marcasite-type ruthenium diarsenide; DFT (PBEsol); CBM effective mass 0.73 m₀
RbMnSb in P4/nmm, +3% biaxial strain parallel to (001); TASK (remark: doubtful); CBM effective mass 0.41 m₀
AgFeC2O6 in R-3; DFT (PBE) (remark: not the ground state; doubtful); CBM effective mass 1.72 m₀
lead(II) zirconate in I4/m; MS2; CBM effective mass 0.41 m₀